According to optB88-vdW, Cs2CaTeS (Ima2) (remark: doubtful: the cell and its end members may not have kept one structure) has an energy of mixing from Cs2CaTe2 and Cs2CaS2 in the Ibam structure of 10.93 meV/atom.